Compound  Symmetry  experiment  Method  Formation energy [eV/atom]
intermetallic YZrOs4  No. 164  -  DFT (PBE)  -0.3
rutile iron(II) fluoride  No. 136  formation enthalpy -744 kJ/mol  DFT (r2SCAN)  -2.4
intermetallic La2Mg3Al  No. 212  -  DFT (r2SCAN)  -0.2
LaTmSiO5  No. 15  -  DFT (r2SCAN)  -3.7
BaSi2O5  Pmn21  BaSi2O5 (Pnma): formation enthalpy -585.5 kcal/mol (298 K)  r2SCAN+rVV10  -3.2
strontium nickel gallium oxide (Sr5Ni3Ga2O14)  No. 5  -  DFT (r2SCAN)  -2.1
rubidium potassium sulfide (RbKS)  No. 62  -  r2SCAN+rVV10  -1.3
Pb3Cu2Si2S8  C2  -  r2SCAN+rVV10  -0.6